{"formula": "amorphous In-Ga-Zn-O (In:Ga:Zn = 2:1:3)", "case": "Zn atom (bonded to 5 O; 3.80 Å from the defect) at an O vacancy holding one H (charge -1; as H on metal; the missing O was bonded to 1 In, 1 Ga and 1 Zn; nearest metals Zn at 1.7 Å, Ga at 1.7 Å, In at 2.3 Å, In at 2.8 Å and Zn at 3.2 Å)", "xc": "LAK on r2SCAN geometries", "remark": "such values missed their lab check; a learned potential made the glass; it may ionize in a larger cell; metals trap two of the electrons, and in HSE06 such forms are almost never as stable as charge +1; the sign means little, as η is near 1", "zinc-67 quadrupolar coupling C_Q [MHz]": -6.3}
{"formula": "C_P-doped InAlP2 (P-4m2) at 1.56% site fraction, 3.4×10²⁰ C/cm³", "case": "chemically ordered alloy, periodic neutral impurities, r2SCAN lattice of the undoped host", "xc": "DFT (r2SCAN)", "remark": "not checked against measurements", "mean lattice strain Δa/a on cell relaxation [%]": -0.243, "lattice strain Δc/c₀ at zero stress [%]": -0.104, "relative linear expansion perpendicular to c expected on cell optimization [%]": -0.312, "ratio of linear lattice strain to dopant concentration, ε/N [Å^3]": -7.14, "calculated lattice-strain contribution to the doping-induced band gap change [eV]": -0.020}
{"formula": "interstitial H near the interface of HfO2/SiO2 on Si(001) (model 2)", "case": "0.6 Å into the Si from interface 4, the lower (001) face of Si against SiO2, bonded to 1 O at charge +1, bonded to 1 Hf + 1 Si at charge -1, Fermi level at the VBM of Si, against H2 molecules", "xc": "DFT (r2SCAN)", "remark": "one site in one model; not checked against measurements", "E^f (q = 0) [eV]": 1.43}
{"formula": "amorphous In-Ga-Zn-O (In:Ga:Zn = 10:1:1)", "case": "In atom (bonded to 6 O at 2.10 to 2.44 Å), non-defective cell, melt-quench realization 7", "xc": "HSE06 on r2SCAN geometries", "remark": "such values missed their lab check, which had only other elements; a learned potential made the glass; the sign means little, as η is near 1", "¹¹⁵In NQCC (C_Q) [MHz]": 146}
{"formula": "Sc–O bond cleavage by H3PO4 in the scandium silicate cluster model Sc(OH)2(H2O)-OSi(OH)3 in aqueous solution", "case": "3 additional explicit water molecules, 1 M etchant, pathway in which the metal first binds the incoming group", "xc": "ωB97M-V/C-PCM//B3LYP-D4", "remark": "this method missed its lab check; includes the metal's uptake of water; the metal may hold too few waters; forms with a further bridge, which can be much lower, were left out", "ΔG_PC relative to isolated reactants (T = 25 °C) [kJ/mol]": -92.5}
{"formula": "SiO2/Ge(001) interface with a nearby oxygen vacancy", "case": "0.5 Å into the amorphous SiO2 from interface 1, total charge 0, reaction: Si-Ge + H2 → Si-H + H-Ge", "xc": "hybrid DFT (HSE06)", "remark": "one path at one site in one model; an end point may not be fully relaxed; may include a change elsewhere in the stack; not checked against measurements", "E_FS relative to neutral site + H2(g) [eV]": 0.25}
{"formula": "the aqueous oxidation of the Si-Ge bond of Si(OH)3-Ge(SiH3)3 (a cluster model of SiGe) by HO2⁻", "case": "3 further explicit waters, etchant at 1 mol/L, multistep oxidation", "xc": "r2SCAN-D4/SMD//B3LYP-D4", "remark": "this method missed its lab check", "G(reactant complex) − G(separated reactants) at 25 °C [kJ/mol]": -7.2, "G(TS1) − G(separated reactants) for Si–O formation at 25 °C [kJ/mol]": 19.5, "ΔG(INT1, adduct) at 25 °C relative to separated reactants [kJ/mol]": -6.9, "ΔG_TS2 relative to the free reactants (Si-Ge breaking, T = 25 °C) [kJ/mol]": -15.8, "second-intermediate free energy referenced to the free reactants (bond broken, entering group bonded to the centre, 25 °C) [kJ/mol]": -58.0, "Gibbs energy of the third transition state relative to the separated reactants (Ge-O forming and O-O breaking, 25 °C) [kJ/mol]": -37.6}
{"formula": "bare zinc-blende ZnS(110)", "case": "surface Zn atom (bonded to 3 S, and to Cl and Hf of the adsorbate; 0.5 Å below the adsorbate-free surface's top heavy atom) beside intact adsorbed HfCl4, coverage 0.82 per nm²", "xc": "HSE06 ΔSCF on r2SCAN+rVV10 geometries", "remark": "its lab check passed, but had no case like this; its calibration, in a metal, may not carry over", "Zn 2p3/2 core ionization energy (relative to the vacuum level of the surface with no adsorbate, calibrated using one experimental peak) [eV]": 1027.60}
{"formula": "EtCp adsorbed on Ni/Si-terminated NiSi(111) precovered with 1.9 (EtCp) per nm²", "case": "A = 1.54 nm²", "xc": "RPBE//rev-vdW-DF2", "remark": "the same calculation in rev-vdW-DF2 missed its lab check on clean surfaces", "formation energy w.r.t. CH4(g) + H2(g) [eV]": 7.65}
{"formula": "GaN (gallium mononitride)", "case": "Mg-vacancy pair (Mg_Ga–V_N), overall spin moment 0 μB when the defect charge is +2, 1 μB when it is +1", "xc": "r2SCAN + one-dimensional multiphonon theory with HSE06 coupling", "remark": "one charge is never the lowest (negative U); from an extrapolated curve; other routes probably dominate; such values missed their lab check badly, and real capture can be far faster", "σ_n (direct multiphonon, 300 K, q = +2) [cm²]": 3.9e-17}
{"formula": "fluorinated monoclinic HfO2(-111), with 18.3 F per nm²", "case": "surface F atom (bonded to 2 Hf; 1.4 Å below the adsorbate-free surface's top heavy atom) beside intact adsorbed Ta(NMe2)5, coverage 0.76 per nm²", "xc": "HSE06 ΔSCF on r2SCAN+rVV10 geometries", "remark": "its lab check passed, but had no case like this; the surface is metastable, as it has a lower form; a bond of the surface opens", "F 1s core ionization energy (relative to the vacuum level of the surface with no adsorbate, calibrated using one experimental peak) [eV]": 693.17}
{"formula": "polar orthorhombic (Pca21) HfO2 with S on 3.12% of the anion sites", "case": "cell and ions relaxed to zero stress, Hf32O62S2 cell, single-domain state, 1 along the long axis, 3 along P measured from the fluorite phase", "xc": "hybrid DFT (HSE06)", "remark": "not checked against measurements", "piezoelectric modulus d33 [pm/V]": -2.4, "piezoelectric modulus d31 [pm/V]": -3.1, "piezoelectric modulus d32 [pm/V]": -1.8, "piezoelectric modulus d15 [pm/V]": -3.0, "piezoelectric modulus d24 [pm/V]": 6.7, "clamped-film piezoelectric coefficient d33,f along c [pm/V]": -3.84}
{"formula": "polar orthorhombic (Pca21) HfO2 with La on 6.25% of the cation sites and compensating vacancies on 1.56% of the O sites", "case": "(001) film at -2% biaxial strain, one quasi-random Hf30La2O63 cell, uniform polarization reversal with the polar and spacer layers swapping roles", "xc": "r2SCAN+rVV10", "remark": "this method missed its lab check; real films switch at far lower fields", "ideal coercive field from the steepest point of the switching energy profile, forward [MV/cm]": 15.9, "intrinsic E_c from the steepest slope of the path (backward) [MV/cm]": 6.8}
{"formula": "the reaction Al(CH3CH(CH2)CH3)2(Me-amd)* → Al(CH3CH(CH2)CH3)(Me-amd)* + CH3CH(CH2)CH3* on Al/Cu-terminated θ-CuAl2(101)", "case": "Me-amd: N,N'-dimethylacetamidinate", "xc": "RPBE//rev-vdW-DF2", "remark": "this method puts whole depositions too far uphill", "Δ_rE for separately adsorbed species [eV]": -0.55}
{"formula": "Mo3Al", "sg": "Pm-3n", "case": "dissolved Pt, rich limits set by the pure elements or spontaneous vacancies, ignoring other compounds", "xc": "optB86b-vdW on r2SCAN geometries", "remark": "the same calculation in r2SCAN missed its lab check; this route is in doubt", "equilibrium E_a for Mo-vacancy-assisted diffusion from the ground-state site, Mo-rich [eV]": 6.17, "Al-rich equilibrium activation enthalpy of diffusion via V_Mo, with its most stable site as the zero of energy [eV]": 5.24}
{"formula": "clean Ru(0001) surface", "case": "band of the rock of CH3 bonded to N (mixed with the antisymmetric N-C stretch of CH3 bonded to N; the 3rd highest in wavenumber of 3 such; 2 modes per cell) at the reacting site before the step SiMe3* → SiMe2* + Me* (earlier: SiMe3(NMe2) dissociates at its bond to NMe2), simulation cell of 1.0 nm²", "xc": "DFT (PBEsol)", "remark": "such values missed their lab check in r2SCAN+rVV10", "harmonic band position averaged over modes with intensities as weights [cm-1]": 1013}
{"formula": "H-covered GaN(0001)", "case": "neutral Ca atom on Ga's site, H on three top atoms in four, 1.05 nm² cell", "xc": "RPBE//r2SCAN+rVV10", "remark": "r2SCAN+rVV10 missed its lab check; includes a rearrangement of the surface; may include the trapping of the dopant's carrier; other bonds change too; the polar slab has an unscreened field", "energy change on moving the solute from the fifth atomic layer to a covered top-layer site (negative if favourable) [eV]": -1.78}
{"formula": "bare MgO(100)", "case": "etch step *Mg + *OH + HCl(g) → *Mg-Cl + H2O(g) (HCl turning OH into H2O; once the site has reacted with 1 HCl), 1.41 nm² cell", "xc": "r2SCAN+rVV10", "remark": "not checked against measurements; a higher saddle may lie on the way; includes a rearrangement after desorption", "overall activation energy (maximum energy rise from any state to any later state, desorption included) [eV]": 1.35}
{"formula": "β-gallium sesquioxide", "case": "Zr-O pair (Zr_Ga–O_i), charge 0, spin 1/2, on the Ga site with 6 O at a mean 2.00 Å, about C1 symmetry, nucleus: Zr with 7 O at 2.05 to 2.24 Å, part of the defect, 2.08 Å from the atom with the most spin", "xc": "DD-PBE0 on HSE06 geometries", "remark": "this charge is never the stable one; the isotropic part lacks core polarization", "Zr-91 spin-dipolar hyperfine constant A_dip (A∥ = A_iso + 2A_dip) [MHz]": -0.70}
{"formula": "amorphous SiO2 with 4.1 OH/nm²", "case": "band of the torsion of CH3 bonded to C (mixed with the Hf-N stretch of N bonded to two C and Hf; one mode per cell) at the reacting site after the step (O)2Hf(NEtMe)2* + H2O → (O)2Hf(NEtMe)(OH)* + HNEtMe (earlier: Hf(NEtMe)4 binds at O-H and loses NEtMe as HNEtMe, then the grafted group loses NEtMe as HNEtMe to another O-H), simulation cell of 1.5 nm²", "xc": "DFT (PBEsol)", "remark": "such values missed their lab check in r2SCAN+rVV10; one small patch, and a learned potential made the glass; the product may have lower forms", "harm. freq. [cm-1]": 286}
{"formula": "the reaction CH3C(CH2)OH* → CH3C(CH)OH* + H* on Al-terminated NiAl(100)", "xc": "harmonic transition-state theory on optB88-vdW//rev-vdW-DF2", "remark": "the same calculation in rev-vdW-DF2 missed its lab check on barriers; further bonds break past the saddle", "log10(k_1/s⁻¹), forward step, T = 200 °C": -1.4, "log10(k_1/s⁻¹), forward step, T = 300 °C": 1.2, "log10(k_1/s⁻¹), forward step, T = 400 °C": 2.9, "log10 of the backward rate constant in site⁻¹ s⁻¹ at 300 °C and unit coverages": 2.8, "log₁₀ of the surface reaction probability per collision from the gas phase at 300 °C": 0.0}
{"formula": "amorphous In-Ga-Zn-O (In:Ga:Zn = 1:1:4)", "case": "Zn atom (bonded to 4 O; 3.01 Å from the defect) at interstitial H (charge -1; as H on metal; nearest metals Zn at 1.6 Å, Zn at 1.7 Å, In at 2.9 Å, In at 2.9 Å and Zn at 3.0 Å)", "xc": "HSE06 on r2SCAN geometries", "remark": "such values missed their lab check; a learned potential made the glass; usually not the lowest form at this charge", "zinc-67 quadrupolar coupling C_Q [MHz]": 15.5}
{"formula": "amorphous gallium-zinc oxide (1:2 Ga:Zn)", "case": "Ga atom (bonded to 4 O; 3.77 Å from the defect) at an O vacancy (charge 0; the missing O was bonded to 1 Ga and 2 Zn; nearest metals Zn at 1.3 Å, Ga at 1.6 Å, Zn at 1.7 Å, Zn at 3.4 Å and Ga at 3.5 Å)", "xc": "HSE06 on r2SCAN geometries", "remark": "such values missed their lab check; a learned potential made the glass; the sign means little, as η is near 1", "C_Q (e²qQ/h) of ⁷¹Ga [MHz]": 10.7}
{"formula": "InGaZnO4 (indium gallium zinc oxide)", "case": "recoil event initiated on the oxygen sublattice, layered, ordered Ga/Zn sites, lattice constants b < a < c, 1 Ga + 3 In neighbours, 182 atoms, T = 0 K, PKA direction [-0.93 1 -0.13], 51° from the nearest bond direction, impact parameter 0.7 Å on the O atom 3.3 Å along the path, single run with E_PKA = 20.6 eV", "xc": "HSE06 on r2SCAN geometries", "remark": "not checked against measurements", "stored energy of the relaxed damage [eV]": 5.92}